Calculated properties

When H2O adsorbed on amorphous SiO2 with 4.1 OH per nm² (coverage 0.69 per nm², intact) is calculated with RPBE-D3//r²SCAN+rVV10 (remark: the same calculation in r2SCAN+rVV10 missed its lab check; one small patch, and a learned potential made the glass; the surface is metastable, as it has a lower form), the adsorption energy E_ads (negative = exothermic) is -0.68 eV.